compound & symmetry & case & method & E_surf [J/m2] \\
\hline
GdLiH₂O & Pnma & (010)-oriented surface & r2SCAN meta-GGA & 0.9 \\